crystal, symmetry, method, orientationally averaged effective hole mass (harmonic average) [m_e]
triclinic C₆H₁₆O₁₄, No. 2, r²SCAN+D3(BJ), 1.778